First-principles data

Nb (Im-3m), randomly placed interstitial C atoms, 6.0 per 100 lattice sites, atoms at rest, averaged over directions
functional: LDA + Kubo-Greenwood on PBEsol geometries
remark: not checked against measurements
residual resistivity ρ0: 27.8 uOhm cm
concentration-normalised residual resistivity of the defects: 4.6 μΩ cm per % of sites

amorphous multicomponent oxide with In, Ga and Zn cations in a mole ratio of 5:1:6, H atom (neighbours Zn at 1.73 Å (which has 3 O), In at 2.06 Å (5 O); nearest O at 2.51 and 2.67 Å) at an O vacancy holding one H (charge 0; as H on metal; the missing O was bonded to 2 In and 2 Zn; nearest metals Zn at 1.9 Å, In at 2.0 Å, In at 2.0 Å, Zn at 2.3 Å and Zn at 3.1 Å)
functional: LAK on r²SCAN geometries
remark: a learned potential made the glass; it may ionize in a larger cell; this form is never the stable one in HSE06
integrated s spin density within the atom's PAW sphere: 0.023 electrons